Computed values

| compound | symmetry | theory | remark | result |
|---|---|---|---|---|
| BaIn2As2 | P2/m | r2SCAN with spin–orbit coupling | The undoped crystal's own electrons and holes change the coefficient by 10 μV/K or more up to 10¹⁸ per cm³ at 600 K and up to 10¹⁹ at 900 K, and the second set's often at heavier doping and lower temperature too. Those values hang on the gap, and on giving electrons and holes the same relaxation time. r2SCAN usually makes a gap too narrow. HSE06 gives these bands a gap of 0.67 eV | S_undoped(300 K) with DOS scattering -766 μV/K; S_undoped(600 K) with DOS scattering -411 μV/K; S_undoped(900 K) with DOS scattering -278 μV/K |
| BaCu2S2 | Pnma, No. 62 | r2SCAN meta-GGA | - | √⟨u²⟩ per Cartesian component for Ba at 0 K 0.038 Å; √⟨u²⟩ per Cartesian component for Cu at 0 K 0.054 Å; √⟨u²⟩ per Cartesian component for S at 0 K 0.051 Å |